At the GFN1-xTB (tight binding) level, ordered Ge₀.₃₇₅Si₀.₆₂₅ (space group Amm2, #38) ((001) biaxial strain, ε∥ = +4.5%, ε⊥ = 0) shows a calculated band gap Eg of 0.29 eV.